DFT results

α-cristobalite SiO2(101) slab with 4.9 single Si–OH groups per square nanometer of surface, reaction O-Si(SiCl3)Cl2* + glycol → O-Si(SiCl3)Cl(OCH2CH2OH)* + HCl (co-reactant's ligand exchange; following O-H* + Si2Cl6 → O-Si(SiCl3)Cl2* + HCl; the grafted Si is bonded to one O of the surface; SiCl3 = trichlorosilyl), periodic cell with a 1.63 nm² cross section; transition-state theory on HSE06-D3(BJ)//r²SCAN+rVV10 with a ωB97M-V cluster correction (remark: r2SCAN+rVV10 missed its lab check on barriers; a higher saddle may lie on the way); log10(r/s⁻¹) per free site from the gas at 1 Torr and 100 °C: 3.7; log10(r/s⁻¹) per free site from the gas at 1 Torr and 200 °C: 2.6; log10(r/s⁻¹) per free site from the gas at 1 Torr and 300 °C: 1.9; log10(r/s⁻¹) per free site from the gas at 1 Torr and 400 °C: 1.4; common logarithm of the rate coefficient in s⁻¹ for reaction from the adsorbed state at T = 100 °C: 5.5; common logarithm of the rate coefficient in s⁻¹ for reaction from the adsorbed state at T = 200 °C: 6.9